r²SCAN run on α-zinc phosphate finished: DOS effective mass md* of the conduction band = 0.45 m0, 300 K effective density of conduction-band states NC = 7.7e+18 per cm³, energy separation between the two lowest conduction bands = 0.65 eV, hole mass = 4.2 m0, m*_DOS,h = 4.6 m0, valence-band effective DOS at room temperature = 2.5e+20 per cm³
r2SCAN+rVV10 run on Rb3Pr2YSe6 in C2/m finished: DOS effective mass md* of the conduction band = 1.3 m0, 300 K effective density of conduction-band states NC = 3.9e+19 per cm³, energy separation between the two lowest conduction bands = 0.29 eV, hole mass = 0.79 m0, m*_DOS,h = 1.5 m0, valence-band effective DOS at room temperature = 4.4e+19 per cm³
r²SCAN run on RuSbTe in P21 finished: DOS effective mass md* of the conduction band = 5.8 m0, 300 K effective density of conduction-band states NC = 3.5e+20 per cm³, energy separation between the two lowest conduction bands = 0.00 eV, hole mass = 1.3 m0, m*_DOS,h = 1.5 m0, valence-band effective DOS at room temperature = 4.7e+19 per cm³
r²SCAN run on La6IrO12 in R-3 finished: DOS effective mass md* of the conduction band = 16 m0, 300 K effective density of conduction-band states NC = 1.6e+21 per cm³, energy separation to the next conduction band of the same spin = 0.00 eV, hole mass = 17 m0, m*_DOS,h = 16 m0, valence-band effective DOS at room temperature = 1.6e+21 per cm³
r2SCAN+rVV10 run on C7H7BO3 in Cc finished: DOS effective mass md* of the conduction band = 6.6 m0, 300 K effective density of conduction-band states NC = 4.2e+20 per cm³, energy separation between the two lowest conduction bands = 0.20 eV, hole mass = 3.8 m0, m*_DOS,h = 5.4 m0, valence-band effective DOS at room temperature = 3.1e+20 per cm³
r²SCAN run on CmOCl in P4/nmm finished: DOS effective mass md* of the conduction band = 2.0 m0, 300 K effective density of conduction-band states NC = 7.2e+19 per cm³, energy separation to the next conduction band of the same spin = 0.24 eV, hole mass = 3.1 m0, m*_DOS,h = 5.4 m0, valence-band effective DOS at room temperature = 3.2e+20 per cm³
r²SCAN run on Na2PdS2 in Immm finished: DOS effective mass md* of the conduction band = 2.7 m0, 300 K effective density of conduction-band states NC = 1.1e+20 per cm³, energy separation between the two lowest conduction bands = 3.38 eV, hole mass = 1.3 m0, m*_DOS,h = 1.3 m0, valence-band effective DOS at room temperature = 3.6e+19 per cm³
r²SCAN run on TlLa2NpO8 in P2/m finished: DOS effective mass md* of the conduction band = 12 m0, 300 K effective density of conduction-band states NC = 1e+21 per cm³, energy separation between the two lowest conduction bands = 0.62 eV, hole mass = 2.0 m0, m*_DOS,h = 2.0 m0, valence-band effective DOS at room temperature = 7e+19 per cm³
r2SCAN+U run on CrWO4 in Cmmm finished: DOS effective mass md* of the conduction band = 1.3 m0, 300 K effective density of conduction-band states NC = 3.9e+19 per cm³, energy separation to the next conduction band of the same spin = 1.49 eV, E_CBM(opposite spin) − E_CBM = 1.07 eV, hole mass = 0.88 m0, m*_DOS,h = 3.6 m0
r²SCAN run on LiGdS2 in R-3m finished: DOS effective mass md* of the conduction band = 0.97 m0, 300 K effective density of conduction-band states NC = 2.4e+19 per cm³, energy separation to the next conduction band of the same spin = 0.03 eV, hole mass = 1.1 m0, m*_DOS,h = 2.9 m0, valence-band effective DOS at room temperature = 1.2e+20 per cm³
r2SCAN+rVV10 run on Na2In2SnSe6 in C2/m finished: DOS effective mass md* of the conduction band = 0.79 m0, 300 K effective density of conduction-band states NC = 1.8e+19 per cm³, energy separation between the two lowest conduction bands = 1.20 eV, hole mass = 0.77 m0, m*_DOS,h = 3.2 m0, valence-band effective DOS at room temperature = 1.4e+20 per cm³
r2SCAN+U+rVV10 run on CsNiRuCl6 in P312 finished: DOS effective mass md* of the conduction band = 11 m0, 300 K effective density of conduction-band states NC = 8.8e+20 per cm³, energy separation to the next conduction band of the same spin = 1.35 eV, hole mass = 13 m0, m*_DOS,h = 10 m0, valence-band effective DOS at room temperature = 8.1e+20 per cm³
r2SCAN+rVV10 run on C6H6N4S4 in C2/c finished: DOS effective mass md* of the conduction band = 4.1 m0, 300 K effective density of conduction-band states NC = 2e+20 per cm³, energy separation between the two lowest conduction bands = 0.00 eV, hole mass = 8.9 m0, m*_DOS,h = 12 m0, valence-band effective DOS at room temperature = 9.9e+20 per cm³
r2SCAN+U+rVV10 run on PbMnCl4 in I41/amd finished: DOS effective mass md* of the conduction band = 1.6 m0, 300 K effective density of conduction-band states NC = 5.2e+19 per cm³, energy separation to the next conduction band of the same spin = 0.05 eV, hole mass = 2.0 m0, m*_DOS,h = 6.0 m0, valence-band effective DOS at room temperature = 3.7e+20 per cm³
r2SCAN+rVV10 run on C13H11ClN2O7 in P-1 finished: DOS effective mass md* of the conduction band = 9.9 m0, 300 K effective density of conduction-band states NC = 7.8e+20 per cm³, energy separation between the two lowest conduction bands = 0.03 eV, hole mass = 39 m0, m*_DOS,h = 16 m0, valence-band effective DOS at room temperature = 1.7e+21 per cm³
r2SCAN+rVV10 run on α-palladium(II) chloride finished: DOS effective mass md* of the conduction band = 2.2 m0, 300 K effective density of conduction-band states NC = 8e+19 per cm³, energy separation between the two lowest conduction bands = 0.33 eV, hole mass = 2.3 m0, m*_DOS,h = 3.3 m0, valence-band effective DOS at room temperature = 1.5e+20 per cm³
r2SCAN+rVV10 run on ReCO4N3H6 in P-1 finished: DOS effective mass md* of the conduction band = 10 m0, 300 K effective density of conduction-band states NC = 8.5e+20 per cm³, energy separation between the two lowest conduction bands = 0.02 eV, hole mass = 5.7 m0, m*_DOS,h = 7.9 m0, valence-band effective DOS at room temperature = 5.6e+20 per cm³
r2SCAN+rVV10 run on Tl2Cd3Cl8 in C2/m finished: DOS effective mass md* of the conduction band = 0.56 m0, 300 K effective density of conduction-band states NC = 1e+19 per cm³, energy separation between the two lowest conduction bands = 0.33 eV, hole mass = 1.8 m0, m*_DOS,h = 4.3 m0, valence-band effective DOS at room temperature = 2.2e+20 per cm³
r2SCAN+rVV10 run on Rb4PoO in Cmcm finished: DOS effective mass md* of the conduction band = 0.27 m0, 300 K effective density of conduction-band states NC = 3.6e+18 per cm³, energy separation between the two lowest conduction bands = 1.07 eV, hole mass = 9.1 m0, m*_DOS,h = 6.6 m0, valence-band effective DOS at room temperature = 4.3e+20 per cm³
r2SCAN+rVV10 run on Ge2OBr2 in C2/m finished: DOS effective mass md* of the conduction band = 1.9 m0, 300 K effective density of conduction-band states NC = 6.8e+19 per cm³, energy separation between the two lowest conduction bands = 0.08 eV, hole mass = 0.70 m0, m*_DOS,h = 1.7 m0, valence-band effective DOS at room temperature = 5.3e+19 per cm³
r2SCAN+rVV10 run on boron thiophosphate in I222 finished: DOS effective mass md* of the conduction band = 1.8 m0, 300 K effective density of conduction-band states NC = 6.1e+19 per cm³, energy separation between the two lowest conduction bands = 0.93 eV, hole mass = 1.6 m0, m*_DOS,h = 3.0 m0, valence-band effective DOS at room temperature = 1.3e+20 per cm³
r²SCAN run on Rb2NaAlH6 in Fm-3m finished: DOS effective mass md* of the conduction band = 0.40 m0, 300 K effective density of conduction-band states NC = 6.3e+18 per cm³, energy separation between the two lowest conduction bands = 3.62 eV, hole mass = 1.2 m0, m*_DOS,h = 2.5 m0, valence-band effective DOS at room temperature = 9.7e+19 per cm³
r²SCAN run on rubidium difluorophosphate in Pnma finished: DOS effective mass md* of the conduction band = 0.54 m0, 300 K effective density of conduction-band states NC = 1e+19 per cm³, energy separation between the two lowest conduction bands = 1.80 eV, hole mass = 14 m0, m*_DOS,h = 16 m0, valence-band effective DOS at room temperature = 1.7e+21 per cm³
r2SCAN+rVV10 run on KInTe2 in I4/mcm finished: DOS effective mass md* of the conduction band = 0.30 m0, 300 K effective density of conduction-band states NC = 4e+18 per cm³, energy separation between the two lowest conduction bands = 1.93 eV, hole mass = 0.69 m0, m*_DOS,h = 1.9 m0, valence-band effective DOS at room temperature = 6.6e+19 per cm³
r2SCAN+U run on Ba2NiF6 in P-3m1 finished: DOS effective mass md* of the conduction band = 25 m0, 300 K effective density of conduction-band states NC = 3.2e+21 per cm³, energy separation to the next conduction band of the same spin = 0.00 eV, hole mass = 21 m0, m*_DOS,h = 18 m0, valence-band effective DOS at room temperature = 1.9e+21 per cm³
r2SCAN+rVV10 run on C9H6Br3N in P-1 finished: DOS effective mass md* of the conduction band = 5.9 m0, 300 K effective density of conduction-band states NC = 3.6e+20 per cm³, energy separation between the two lowest conduction bands = 0.03 eV, hole mass = 4.4 m0, m*_DOS,h = 4.5 m0, valence-band effective DOS at room temperature = 2.4e+20 per cm³
r2SCAN+rVV10 run on Li2AgCuBr4 in Pmn21 finished: DOS effective mass md* of the conduction band = 0.33 m0, 300 K effective density of conduction-band states NC = 4.7e+18 per cm³, energy separation between the two lowest conduction bands = 1.38 eV, hole mass = 5.1 m0, m*_DOS,h = 5.2 m0, valence-band effective DOS at room temperature = 3e+20 per cm³
r²SCAN run on Cs2Ni3S4 in Fmmm finished: DOS effective mass md* of the conduction band = 3.9 m0, 300 K effective density of conduction-band states NC = 1.9e+20 per cm³, energy separation between the two lowest conduction bands = 0.17 eV, hole mass = 3.0 m0, m*_DOS,h = 6.9 m0, valence-band effective DOS at room temperature = 4.6e+20 per cm³
r²SCAN run on Na6O(AsO4)I in F-43m finished: DOS effective mass md* of the conduction band = 0.40 m0, 300 K effective density of conduction-band states NC = 6.3e+18 per cm³, energy separation between the two lowest conduction bands = 2.82 eV, m*_DOS,h = 46 m0, valence-band effective DOS at room temperature = 7.8e+21 per cm³, energy separation between the two highest valence bands = 0.00 eV
r²SCAN run on Ba4PtTi3O12 in P3m1 finished: DOS effective mass md* of the conduction band = 4.0 m0, 300 K effective density of conduction-band states NC = 2e+20 per cm³, energy separation between the two lowest conduction bands = 0.00 eV, hole mass = 7.6 m0, m*_DOS,h = 8.2 m0, valence-band effective DOS at room temperature = 5.9e+20 per cm³
r²SCAN run on ZnVO(AsO4) in Pnma finished: DOS effective mass md* of the conduction band = 17 m0, 300 K effective density of conduction-band states NC = 1.8e+21 per cm³, energy separation to the next conduction band of the same spin = 0.00 eV, hole mass = 5.0 m0, m*_DOS,h = 11 m0, valence-band effective DOS at room temperature = 9.6e+20 per cm³
r2SCAN+U run on CaV2O4 in C2221 finished: DOS effective mass md* of the conduction band = 23 m0, 300 K effective density of conduction-band states NC = 2.7e+21 per cm³, energy separation to the next conduction band of the same spin = 0.00 eV, hole mass = 6.2 m0, m*_DOS,h = 10 m0, valence-band effective DOS at room temperature = 8e+20 per cm³